Ru (No. 225), Al substituting for Ru at an intrinsic stacking fault (ISF) on (111) by RPBE on rescaled r²SCAN geometries (VASP) (remark: not checked against measurements; the reference site may not be converged) -> segregation energy at the site closest to the fault plane (negative = bound) 0.294 eV, segregation energy at the lowest-energy site near the fault (negative = bound) -0.076 eV
B1 MgO, Hf_Mg defect, defect charge +2, concentration 1e20 cm⁻³, carrier-phonon scattering not included by PBEsol (partly with r²SCAN force constants) + T-matrix and Boltzmann transport (remark: the same calculation in r2SCAN missed its lab check on dopants that give free carriers; the defect's scattering is probably a little low) -> lattice contribution to the thermal conductivity at 200 K 47.1 W/mK, lattice contribution to the thermal conductivity at 400 K 28.1 W/mK, lattice contribution to the thermal conductivity at 600 K 19.3 W/mK
4H-SiC, V_C-O_C pair, 4H polytype, charge 0, on the C site with 4 Si at 1.89 Å and the C site with 4 Si at 1.88 to 1.90 Å, atom: C with 4 Si at 1.85 to 1.92 Å, 3.0 Å from the defect by r²SCAN ΔSCF (remark: such values missed their lab check) -> C 1s core-level shift relative to the same site in the perfect crystal 0.29 eV, C 1s binding energy minus its site-averaged value in the defect-free lattice 0.27 eV, initial-state component of the carbon 1s XPS chemical shift, referenced to the same crystallographic site in the defect-free host 0.31 eV, final-state contribution to the C 1s core-level shift relative to the same site in the perfect crystal -0.02 eV
interstitial hydrogen in low-density amorphous InGaZnO4 (4.75 g/cm³), per-site values, averaged by r2SCAN (remark: a learned potential made the glass; not checked against measurements; the RPA puts such levels lower in energy) -> E_CBM − ε(+1/-1) (hydride only for q = -1) -0.73 eV
cleavage of adsorbed SiH3I into adsorbed SiH3 and one I adatom on the Si-terminated (021) face of TiSi2 in the C49 structure (lattice constants ordered a < c < b) by RPBE//rev-vdW-DF2 (remark: it probably has a faster way to split; the saddle is mainly another motion than the bond's breaking; further bonds break past the saddle) -> E_TS relative to the gas-phase reactant 0.39 eV
Cu (Fm-3m), interstitial O by RPBE + defect scattering theory -> dilute-limit defect resistivity per at.% 6.68 μΩ cm per at.%
a-SiO2 with an OH site density of 4.1 sites/nm², bis(cyclopentadienyl)cobalt adsorbed on a full inhibitor layer of (dimethylamino)trimethylsilane (bound by SiMe3(NMe2) + H* → SiC3H9* + C2H7N; 2.8 per nm²), 1.45 nm² surface unit cell by optB88-vdW//r²SCAN+rVV10 (remark: not checked against measurements; one patch of a glass that a learned potential made; the slab has a lower form) -> molecular E_ads, negative for exothermic adsorption -0.71 eV
bilayer of WSSe (Se-W-S from the bottom) on MoSSe (Se-Mo-S from the bottom) in AbA CbC stacking, stacking notation starts at the bottom, capitals mark anions, common in-plane lattice imposed on the layers by rev-vdW-DF2 with spin-orbit coupling (remark: not checked against measurements) -> computed band-gap energy 0.6 eV